Computed values

crystal & space group & system & functional & remark & result \\
\hline
Pt$_6$Fe$_7$ & R-3m, no. 166 & (11-23) facet & DFT (r2SCAN) & - & E$_{surf}$ 2.0 J m-2 \\
ZrHf$_3$O & P-1, no. 2 & - & Meep, on r2SCAN & - & WGP extinction ratio at 365 nm 28.1 dB; wire-grid polarizer transmittance at 365 nm 66 % \\
Ti$_3$B$_4$ & Immm, no. 71 & - & DFT (r2SCAN) & - & mean atomic volume 10 Å3/atom \\
D019 InTi$_3$ & - & - & DFT (r2SCAN) & - & density ρ 5.97 g/cm³; signed distance to the hull of all other phases (positive above) 20 meV/atom; cohesive energy E$_c$ 4.29 eV/atom; total DOS at the Fermi energy 0.68 per eV per atom \\
Mg2Ni5B4 & C2/m & - & DFT (r2SCAN) & - & net magnetic moment μ 0.0 μ_B/atom \\
IrIn$_6$O$_{12}$ & R-3, no. 148 & - & DFT (r2SCAN) & - & theoretical Kane energy at the minimum direct band gap 0.00 eV \\
LaSc(BO3)2 & R-3 & wavelength: 589 & HSE06 with independent particles, at long wavelengths & - & static refractive index (HSE06, independent-particle approximation) 1.77; Δn(ω→0) (IPA on HSE06 bands) 0.057 \\
PdRb$_2$O$_2$ & Immm, no. 71 & - & TASK & - & theoretical TASK band gap indirectness (E$_{dir}$ − E$_g$) 0.18 eV \\
SnPdSe$_2$ & Pmn2$_1$, no. 31 & - & the Boltzmann equation for a metal (r2SCAN, scaled by Ziman's formula, with PBEsol's spin-orbit correction) & - & ρ$_{ph}$(77 K) from Ziman's formula (r2SCAN, with any SOC correction) 8.61 μΩ cm \\
IrFeO$_4$ & I4$_1$md, no. 109 & temperature: 300, mass of: Ir, mass: 55.9 & Boltzmann equation in r2SCAN+U, with Ir's mass set to 55.9 & without scattering by electrons or spins & r2SCAN+U Boltzmann-transport lattice thermal conductivity κ$_{lat}$ at 300 K, averaged over x, y and z, with the mass of one element artificially changed 15.85 W m⁻¹ K⁻¹; κ$_L$ along the highest-κ$_L$ direction with one element's mass modified (BTE, r²SCAN+U, 300 K) 16.22 W m⁻¹ K⁻¹; lowest directional κ$_L$ at 300 K (r2SCAN+U, phonon BTE, one element's mass altered) 15.67 W m⁻¹ K⁻¹; lattice thermal conductivity anisotropy ratio κ$_{max}$/κ$_{min}$ at 300 K (BTE, r2SCAN+U, one element's mass changed) 1.03; isotopically pure κ$_{lat}$ at 300 K (orientational average, phonon BTE, r²SCAN+U, mass substitution on one element) 15.91 W m⁻¹ K⁻¹; κ$_{lat}$(300 K) along the a axis from the BTE with r2SCAN+U force constants and mass substitution on one element 15.67 W m⁻¹ K⁻¹ \\
TiZnK$_2$O$_4$ & Pca2$_1$, no. 29 & - & hybrid DFT (HSE06) & - & net magnetic moment μ 0.0 μ_B/atom \\
Mn3Ga2Al2 & I4/mmm & - & DFT (r2SCAN) & - & maximum atomic magnetic moment μ$_{max}$ 3.23 μ_B; saturation magnetization 0.40 T; magnitude of the spin polarisation P at the Fermi energy 13 %; energy of the lowest non-ferromagnetic order relative to the ferromagnetic state -35 meV per magnetic atom \\